{"compound": "a-InGaZnO4 (cooling rate 270 K/ps)", "system": "O atom (bonded to 3 In and 1 Ga; 2.92 Å from the defect) at an O vacancy holding two H (charge 0; as two H on metals; the missing O was bonded to 2 In, 1 Ga and 1 Zn; nearest metals Ga at 1.8 Å, In at 2.2 Å, In at 2.3 Å, Zn at 2.3 Å and In at 3.6 Å)", "method": "r2SCAN", "remark": "such values missed their lab check; a learned potential made the glass", "¹⁷O QCC (C_Q) [MHz]": 1.87, "electric field gradient asymmetry parameter": 0.81}
{"compound": "amorphous indium gallium zinc oxide with an atomic ratio of In:Ga:Zn = 3:1:2", "system": "O atom (bonded to 2 In, 1 Ga and 1 Zn; 3.60 Å from the defect) at an O vacancy (charge 0; the missing O was bonded to 1 In, 1 Ga and 2 Zn; nearest metals Ga at 1.8 Å, Zn at 1.9 Å, Zn at 2.4 Å, In at 2.5 Å and In at 3.4 Å)", "method": "HSE06 on r2SCAN geometries", "remark": "such values missed their lab check; a learned potential made the glass", "¹⁷O QCC (C_Q) [MHz]": 1.02}
{"compound": "amorphous indium gallium zinc oxide with an atomic ratio of In:Ga:Zn = 2:1:3", "system": "O atom (bonded to 1 In and 2 Ga; 3.65 Å from the defect) at an O vacancy holding two H (charge +2; as one H on metal and a hydroxyl; the missing O was bonded to 1 In and 2 Zn; nearest metals Zn at 1.9 Å, In at 2.2 Å, Zn at 2.4 Å, In at 3.1 Å and Zn at 3.6 Å)", "method": "r2SCAN", "remark": "such values missed their lab check; a learned potential made the glass", "¹⁷O QCC (C_Q) [MHz]": 5.13, "electric field gradient asymmetry parameter": 0.53}
{"compound": "amorphous In-Ga oxide (In:Ga = 1:1)", "system": "O atom (bonded to 2 In and 1 Ga; to 2 In and 2 Ga without the defect; 2.65 Å from the defect) at an O vacancy holding one H (charge +1; as H on metal; the missing O was bonded to 2 In and 1 Ga; nearest metals Ga at 1.7 Å, In at 2.1 Å, In at 2.8 Å, Ga at 3.1 Å and Ga at 3.2 Å)", "method": "r2SCAN", "remark": "such values missed their lab check; a learned potential made the glass", "¹⁷O QCC (C_Q) [MHz]": 4.29, "electric field gradient asymmetry parameter": 0.75}
{"compound": "amorphous indium gallium zinc oxide with an atomic ratio of In:Ga:Zn = 5:1:6", "system": "O atom (bonded to 1 In and 3 Zn; to 1 In and 2 Zn without the defect; 3.98 Å from the defect) at interstitial H (charge -1; as a hydroxyl; nearest metals Zn at 2.4 Å, Zn at 2.5 Å, In at 2.5 Å, Zn at 2.5 Å and In at 2.9 Å)", "method": "r2SCAN", "remark": "such values missed their lab check; a learned potential made the glass; metals trap two of the electrons, and in HSE06 such forms are almost never as stable as charge +1; includes a lasting rearrangement of the glass", "¹⁷O QCC (C_Q) [MHz]": 4.74, "electric field gradient asymmetry parameter": 0.57}
{"compound": "amorphous indium gallium zinc oxide with an atomic ratio of In:Ga:Zn = 1:3:2", "system": "O atom (bonded to 2 Ga and 2 Zn; to 1 In and 2 Zn without the defect; 2.82 Å from the defect) at interstitial H (charge -1; as H on metal; nearest metals In at 1.8 Å, Zn at 2.2 Å, Zn at 2.9 Å, Zn at 2.9 Å and Ga at 3.1 Å)", "method": "LAK on r2SCAN geometries", "remark": "such values missed their lab check; a learned potential made the glass; usually not the lowest form at this charge; includes a lasting rearrangement of the glass", "¹⁷O QCC (C_Q) [MHz]": -2.54}
{"compound": "amorphous indium gallium zinc oxide with an atomic ratio of In:Ga:Zn = 10:1:1", "system": "O atom (bonded to 3 In at 2.02 to 2.13 Å), defect-free, quenched sample 2", "method": "HSE06 on r2SCAN geometries", "remark": "such values missed their lab check; a learned potential made the glass", "¹⁷O QCC (C_Q) [MHz]": 4.83}